Computed values

RPBE predicts that intergranular diffusion of Bi along the Σ5 (210)[001] symmetrical tilt boundary in fcc Cu (remark: the same calculation in r2SCAN missed its lab check) has a substitutional bismuth energy relative to the most stable bismuth state there of 0.47 eV, a relative energy of the substitutional Bi–vacancy pair on Cu sites, referenced to the most stable Bi state there of 0.00 eV and an energy of the Bi interstitial/interstitialcy relative to the lowest-energy Bi configuration there of 0.57 eV.